Computed values

- gas-phase protolysis Ir(C2H4)2Cp + HI → Ir(C2H4)2I + CpH: ωB97X-D3(BJ) Ir-I distance (new bond in the first product) 2.57 Å, Ir-I Mayer bond order (new bond in the first product) 0.88, Hirshfeld charge on the Ir in the first product 0.21 e, H-C distance (new bond in the second product) 1.11 Å, H-C Mayer bond order (new bond in the second product) 0.92
- gaseous IrI⁺, quartet, cation of: iridium monoiodide: ωB97X-D3(BJ) (remark: the ion may have a lower form) Ir-I distance 2.370 Å